Calculated properties

180° domain wall on the (110) plane of Pca2_1 ZrO2, with the tetragonal pattern kept and the polar layers in register by HSE06 on r2SCAN+rVV10 geometries (remark: not checked against measurements) -> σ_DW 254.5 mJ/m², DW motion barrier, whole wall one step, O crossing the cation plane 666.7 mJ/m²